crystal & case & functional & remark & result \\
\hline
amorphous GeO2 & reaction Ge-O + CH3OH → Ge-OCH3 + H-O of one molecule with one Ge-O bond, at one 1.77 Å bond picked for a low product, with the attacked Ge bonded to 4 O, and the leaving O to 2 Ge at an angle of 111° to the bond & r2SCAN+rVV10 & a learned potential made the glass; other bonds change too; the attacked bond doesn't fully break & ΔE_ZPE at the TS (vs. free gas + empty glass) -0.06 eV; change in zero-point energy on reaction (from the free molecule and the empty glass) 0.04 eV \\
InF3 (01-12) & ligand transfer F* + Ga(CH3)3 → CH3* + GaF(CH3)2, which hands CH3 to a top In atom (originally bonded to 6 F), 1.17 nm² cell & r2SCAN+rVV10 & the saddle may be that of another motion & ZPE correction to the transition-state energy (vs. separated reactants) 0.00 eV \\
hydroxylated rutile SnO2(110), with 4.7 terminal OH and 4.7 bridging OH per nm² & reaction O-H* + SnMe(NMe2)3 → O-Sn(NMe2)3* + CH4 (first ligand exchange), 1.29 nm² cell & r2SCAN+rVV10 & sensitive to the slab's thickness & ZPE correction to the transition state energy, referenced to the separated reactants -0.12 eV \\
Ge(110) with a single hydrogen atom chemisorbed on each first-layer germanium atom & etch step (*Ge)(*GeH)2Ge(NH2) + HCl(g) → (*Ge)(*GeH)GeCl(NH2) + *GeH2 (HCl breaking the Ge-Ge chain bond), 1.36 nm² cell & r2SCAN+rVV10 & - & zero-point energy correction to the TS energy with respect to the isolated reactants 0.00 eV; zero-point term in the energy of reaction, referenced to the separated reactants 0.06 eV \\